First-principles data

We ran RPBE ΔSCF on r2SCAN+rVV10 geometries on a surface Ti atom (bonded to 5 N, and to F of the adsorbate; 0.1 Å above the adsorbate-free surface's top heavy atom) beside reacted hexafluoroacetylacetone (enol) (split into C5H2F5O2 (on Ti) and F (on Ti)) on bare TiN(100) (coverage 0.86 per nm²) (remark: its lab check passed, but had no case like this; other products may be lower) and found that its Ti 2p3/2 relative binding energy (substrate line set to zero) is 0.79 eV.
We ran RPBE ΔSCF on r2SCAN+rVV10 geometries on a surface Ti atom (bonded to 7 Si, and to Cl of the adsorbate; level with the adsorbate-free surface's top heavy atom) beside adsorbed atomic Cl on clean C54 TiSi₂(001) surface (adsorbed at a surface density of 0.64 × 10¹⁴ per cm²) (remark: its lab check passed, but had no case like this; the thin slab distorts; the surface is metastable, as it has a lower form; includes a rearrangement of the slab; a bond of the surface opens) and found that its Ti 2p3/2 relative binding energy (substrate line set to zero) is 0.56 eV.